First-principles data

At the DFT-r2SCAN level, a complex of a P-for-Si substitution and a C-for-O substitution in alpha-quartz SiO₂ (total magnetic moment 0 μB for q = +3 and 1 μB for q = +2) (remark: one charge is never the lowest (negative U); the pair isn't bound at some charges; an unsure charge correction) shows a mass-weighted displacement ΔQ between charge states +3 and +2 of 9.01 amu^½ Å and a largest atom displacement on changing charge state, +3/+2 of 0.81 angstrom.

At the DFT-HSE06 level, a missing indium atom near the interface of In₀.₅Ga₀.₅As coherently grown on InP(001) (in In₀.₅Ga₀.₅As, 5.1 Å from interface 1, bonded to 4 As atoms) (remark: one site in one model; the defect moves or rebonds away from this site; not converged with the cell's size; this method missed its lab check; includes rebonding) shows a mass-weighted displacement ΔQ between charge states +1 and -2 of 23.7 amu^½ Å.